Calculated properties

Formula	Symmetry	System	Functional	Remark	Result	experiment
AuLaS	P4/nmm	-	r2SCAN+rVV10	-	atomic volume 23 Å^3/atom	-
sodium niobium oxide (NaNbO3)	Pbcm	-	DD-r2SCANH with spin-orbit coupling	-	calculated band gap 6.9 eV	NaNbO3 (perovskite, Pbcm): band gap = 3.3 eV
Pt3Fe4O12	P6_3/mmc	-	r2SCAN+U	-	atomic volume 11 Å^3/atom	-
OsZrB4	Pbam	-	DFT-r2SCAN	-	K0 283 GPa	-
Co4Pd	R-3m	-	r2SCAN+rVV10	-	total magnetic moment per atom 1.5 Bohr magnetons per atom	-
AlFeAc2O6	R-3	-	r2SCAN+U	-	first-step weight loss due to O2 release 3.8 %	-
MoV2Se6	P6_3/mmc	-	vdW-DF-cx	-	heat of formation -0.7 eV per atom	-
Sb2B4O5F8	P1	-	r2SCAN+rVV10	-	atomic volume 12 Å^3/atom	-
As4Te4	P2_1/c	-	DFT-r2SCAN	-	crystallographic density Dx 5.16 g/cm3; formation energy with respect to competing phases 43 meV atom⁻¹; energy of cohesion 2.53 eV per atom	-
Cu2O(SeO3)	P-1	-	r2SCAN+rVV10	-	heat of formation -0.8 eV per atom	-
Ni4Co2Si3	Pnma	-	DFT-r2SCAN	-	total magnetic moment per atom 0.0 Bohr magnetons per atom	-
Ta3Te	P2_1/m	-	DFT-r2SCAN	-	total magnetic moment per atom 0.0 Bohr magnetons per atom	-
AlPa2C2	Pnma	-	DFT-r2SCAN	-	total magnetic moment per atom 0.0 Bohr magnetons per atom	-
Magnéli phase trivanadium pentoxide	P2/c	-	r2SCAN+U	-	K0 210 GPa	bulk modulus = 269 GPa (single crystal, isothermal, linear PV fit, diamond anvil cell XRD)
TiW4SiB2	I4/mcm	(213) surface	DFT-r2SCAN	-	surface energy 3.1 J/m²	-
Zr5O2N4I4	Pmm2	-	r2SCAN+rVV10	-	total magnetic moment per atom 0.0 Bohr magnetons per atom	-
Be4SiP4	P-43m	-	DFT-HSE06	-	calculated band gap 0.0 eV	-
V4MnFe3	P4/mmm	(103) surface	DFT-r2SCAN	-	workfunction 4.3 eV	-
Ru2NdO5	Pnma	-	DFT-HSE06	4f levels left out	calculated band gap 1.2 eV	-
Pd2S	Pmna	-	r2SCAN+rVV10	-	total magnetic moment per atom 0.0 Bohr magnetons per atom	-
AlPtHf	F-43m	-	DFT-r2SCAN	-	largest site-resolved magnetic moment 0.26 Bohr magnetons; μ_0M_s 0.20 T; absolute spin polarisation at the Fermi level 94 %	-
Al4As2Se3	Imm2	-	r2SCAN+rVV10	-	total magnetic moment per atom 0.0 Bohr magnetons per atom	-
RuAlO4	P2/c	-	r2SCAN+U	-	total magnetic moment per atom 0.0 Bohr magnetons per atom	-
SnZr2MgO6	R3	-	r2SCAN+rVV10	-	total magnetic moment per atom 0.0 Bohr magnetons per atom	-